[transition-state theory on HSE06-D3(BJ)//r2SCAN+rVV10] a-Si₃N₄ with 4.3 NH₂/nm² and 4.3 NH/nm², reaction N-H* + TiBr4 → N-TiBr3* + HBr, 1.16 nm² slab cell, gas phase at 10 Pa (remark: r2SCAN+rVV10 missed its lab check on sticking probabilities; its edge-sharing tetrahedra may be unusually reactive; one patch of a glass that a learned potential made; the adsorbed by-product has given its proton to another atom; the saddle may be that of another motion; the slab has a lower form): log10 of the back-reaction rate constant in s⁻¹ at 250 °C = 6.7
[optB88-vdW//rev-vdW-DF2] AlH2(acac) adsorbed on Al-terminated RuAl(100), acac: acetylacetonate (remark: the same calculation in rev-vdW-DF2 missed its lab check on binding energies): harmonic Gibbs free energy of adsorption at 10 Pa and 200 °C = -1.41 eV, harmonic Gibbs free energy of adsorption at 10 Pa and 300 °C = -1.07 eV, harmonic Gibbs free energy of adsorption at 10 Pa and 400 °C = -0.74 eV
[r2SCAN on r2SCAN+rVV10 geometries] organosilicate glass (SiCOH) with 25% of its bridges as Si-CH₂-Si (Si₃₂C₁₆O₄₈H₃₂ model), reaction Si-C + H2 → Si-H + H-C of one molecule with one Si-C bond, single typical site: bond length 1.88 Å, Si under attack with 2 O and 2 C neighbors, departing C with 2 H and 2 Si neighbors and angles to the bond of 107°, 108° and 118° (remark: not checked against measurements; the glass is a bond-switching model): energy of the molecular precursor state relative to the gas-phase molecule plus the empty glass = -0.03 eV
[rev-vdW-DF2] MoCp(CO)2(NO) adsorbed on Mo(110) precovered with 1.7 (Cp) per nm², A = 1.75 nm² (remark: an adsorbed state may be short-lived; it may split as it lands): longest intra-adsorbate C-O bond length = 1.36 Å, molybdenum–nitrogen bond length in the adsorbate = 2.01 Å, nitrogen–oxygen bond length in the adsorbate = 1.49 Å
[r2SCAN+rVV10//rev-vdW-DF2] cubic RuO₄ (remark: not checked against measurements): enthalpy of formation at 298 K from solid Ru and O₂ gas at 1 bar (harmonic approximation) = -0.657 eV/atom
[RPBE//rev-vdW-DF2] reaction Rh(CH2CHCH2)3(g) + 3/4 CH3CH2OH(g) → Rh(s) + 3 CH3CHCH2(g) + 3/4 CH2CO(g) (remark: this method missed its lab check, putting depositions too far uphill): electronic contribution to the reaction energy = -0.87 eV, ΔG_rxn (200 °C, each gas at 1 bar) = -2.82 eV, ΔG_rxn (300 °C, each gas at 1 bar) = -3.19 eV, ΔG_rxn (400 °C, each gas at 1 bar) = -3.56 eV
[DFT (PBEsol)] anatase TiO₂, germanium in an interstitial position, lowest-energy state along the hop path (remark: not checked against measurements): Ω_rel for q = +4 with EF at the valence-band maximum = 16.9 Å³, relaxation volume at charge +4, Fermi level at the bottom of the conduction band = 12.1 Å³
[r2SCAN+rVV10] CH₃-terminated α-cristobalite SiO₂(101) (4.9 Si-CH₃/nm²), surface Si atom (bonded to 3 O, and to Cl of the adsorbate; 2.3 Å below the adsorbate-free surface's top heavy atom) beside reacted Cl2 (split into CH3Cl (with CH3 from the slab, with no bond to the surface) and Cl (on Si)), θ = 0.61 nm⁻² (remark: other products may be lower): length of the shortest silicon–oxygen bond = 1.60 Å, largest bonded Si–O distance = 1.61 Å, Si(surface)-Cl(adsorbate) bond distance = 2.05 Å
[rev-vdW-DF2] reaction AlH(iPr-amd)* → AlH* + iPr-amd* on Al/Co-terminated CoAl(110), iPr-amd: N,N'-diisopropylacetamidinate (remark: this method puts whole depositions too far uphill): reaction energy with each species adsorbed separately = 1.10 eV
[r2SCAN with HSE06 band edges] triclinic ordered Hf₀.₅Zr₀.₅O₂ in P1̄, gold-on-hafnium substitution, ordered alloy (remark: a charge may not be stable): zero-phonon line for hole capture in charge state -2 = 3.28 eV, Franck–Condon shift for hole capture at charge -2 = 1.09 eV, average phonon energy ⟨ħω⟩ for hole trapping at a defect of charge -2 = 63 meV, lower bound on the Huang–Rhys factor S for hole capture in charge state -2 = 17.2, classical activation barrier to radiationless hole capture at a centre of charge -2 = 1.10 eV, luminescence band width at room temperature for capture of a hole by the defect with charge -2 = 0.67 eV
[r2SCAN meta-GGA] amorphous In-Ga-Zn-O (In:Ga:Zn = 2:3:1), In atom (neighbours O at 2.10, 2.15, 2.20, 2.21, 2.21 and 2.31 Å; nearest metal Ga at 2.88 Å; 4.53 Å from the defect) at an O vacancy (charge +1; the missing O was bonded to 2 In and 1 Ga; nearest metals Ga at 1.6 Å, In at 2.5 Å, In at 2.6 Å, Zn at 2.9 Å and Ga at 2.9 Å) (remark: a learned potential made the glass; this form is never the stable one in HSE06): integrated s spin density within the atom's PAW sphere = 0.003 electrons, α minus β p-electron population in the atom's PAW sphere = 0.001 electrons, nd↑ − nd↓ in the atom's PAW sphere = 0.000 electrons
[r2SCAN+rVV10] Sc-doped wurtzite GaN with Sc on 41.7% of cation sites, (0001) film, +2% epitaxial strain, one Ga₂₈Sc₂₀N₄₈ SQS supercell: mass density = 4.837 g/cm³, effective polar phonon frequency perpendicular to c = 519 1/cm, effective polar phonon frequency along c = 412 1/cm